DFT results

Compound  Symmetry  Case  Theory  Remark  Result
Cu2Se3  Cmcm, #63  +1.6% biaxial strain in the (010) plane  DFT-LDA  -  density of states N(E) averaged over approximately EF ± 0.2 eV 0.499 states/eV per atom
YAlN2  C2/m, #12  on the lattice of YScN2  hybrid DFT (HSE06)  -  computed electronic band gap 2.25 eV
C4H12F4O2Se2Sn2  P-1, #2  -2.4% uniaxial strain along [100]  HSE06+D3  -  atomic volume 12.2 Å³/atom
VPt2S6  R-3, #148  spins ferromagnetic  hybrid DFT (HSE06)  -  density of states N(E) averaged over approximately EF ± 0.4 eV 0.393 states/eV per atom; spin polarization near the Fermi level 40.01 %
TiSn3O8  Immm, #71  +2% biaxial strain in the (001) plane  MACE-MPA-0 (machine-learned potential)  -  E_strain 13.02 meV/atom; average of the two in-plane principal stresses (tension taken as positive) 8.291 GPa
SrNiCoSn2  P4/nmm, #129  +0.5% biaxial strain in the (001) plane  DFT (r2SCAN)  -  strain component in the direction normal to (001) -0.646 %
potassium hexafluorophosphate  R-3, #148  +1.8% shear strain between [0001] and [11-20]  PET-OMat-S+D3(BJ) (machine-learned potential)  -  E_strain 0.095 meV/atom; shear stress component 0.137 GPa
VAu2  Cmcm, #63  -3% uniaxial strain along [100]  PET-OMat-S (machine-learned potential)  doubtful  E_strain 8.155 meV/atom; σ_uniaxial (tensile > 0) -5.598 GPa
TiGa3  Pm-3m, #221  on the lattice of TiAl3  r²SCAN+SOC  -  density of states N(E) averaged over approximately EF ± 0.2 eV 0.537 states/eV per atom
MnIr3Al2  P-3m1, #164  at 10 GPa  DFT (PBEsol)  -  magnetic moment per atom 0.67 Bohr magnetons per atom
C20H10N4O2  P-1, #2  at 2 GPa  r²SCAN+D3(BJ)  -  conduction-band effective mass 1.55 mₑ
Hf2ZrGeO8  C2/m, #12  -  DFT (PBEsol)  -  atomic volume 11.7 Å³/atom
La2Mg6SiGe  Amm2, #38  -  DFT (r2SCAN)  -  atomic volume 24.4 Å³/atom
YNiGe2  Cmcm  +3% biaxial strain in the (010) plane  AM05  -  density of states N(E) averaged over approximately EF ± 0.2 eV 0.406 states/eV per atom
Sr2SiGeH12  R-3m, #166  +1.2% biaxial strain in the (0001) plane  MACE-MPA-0+D3(BJ) (machine-learned potential)  -  atomic volume 10.5 Å³/atom
zirconium trisulphide  P21/m, #11  -2.25% uniaxial strain along [001], other dimensions held  GFN1-xTB (tight binding)  doubtful: it relaxed to a cell whose proportions differ from the given one's by over 8%  conduction-band effective mass 1.20 mₑ
WAu3  Pmmn, #59  +1.5% uniaxial strain along [010]  HSE12  -  computed electronic band gap 0.00 eV
HfMo2Si3C6  P3m1, #156  -  DFT (r2SCAN)  -  density of states N(E) averaged over approximately EF ± 0.4 eV 0.299 states/eV per atom
Ti3RuZn2  I4/mmm, #139  I4/mmm order with 56% unlike pairs  PET-OMat-S (machine-learned potential)  -  atomic volume 15.2 Å³/atom
divanadium trisulfide  R-3c, #167  -  v2-sregTM  -  density of states N(E) averaged over approximately EF ± 0.2 eV 0.540 states/eV per atom
KAgPtF6  P312, #149  -1% biaxial strain in the (0001) plane  PET-OMat-S (machine-learned potential)  -  atomic volume 18.6 Å³/atom
Eu2Zn7Al  P-4m2, #115  -  PBEsol+SOC  -  magnetic moment per atom 1.37 Bohr magnetons per atom
Ce2GeCl2  P-3m1, #164  at 6 GPa  r²SCAN+D3(BJ)  -  density of states N(E) averaged over approximately EF ± 0.2 eV 3.434 states/eV per atom; spin polarization near the Fermi level 92.90 %; maximum local spin moment 0.749 μB
CaBi2TiO6  R3, #146  -  DFT (r2SCAN)  -  atomic volume 14.1 Å³/atom